DFT results

Si vacancy near the interface of HfO2/SiO2 on Si0.75Ge0.25(001) strained to Si, 1.7 Å into the Si0.75Ge0.25 from interface 1, the upper (001) face of Si0.75Ge0.25 against SiO2, at a site bonded to 1 Ge + 3 Si by TASK (remark: one site in one model; a metastable level in HSE06; a nearby site is lower; a lower state of another sort isn't counted; includes a wider rearrangement of the stack; the same calculation in HSE06 missed its lab check) => (0/-1) charge transition level above the VBM of Si$_{0.75}$Ge$_{0.25}$ 0.21 eV
Si₂O≡Si• centre near the interface of SiO$_2$ on Si$_{0.75}$Ge$_{0.25}$(001) pseudomorphically strained to Si, within Si$_{0.75}$Ge$_{0.25}$, 0.8 Å from interface no. 2 by r2SCAN (remark: one site in one model; one charge is only metastable; the same calculation in HSE06 failed its lab check on Si and SiC) => (0/-1) charge transition level above the VBM of Si$_{0.75}$Ge$_{0.25}$ 0.90 eV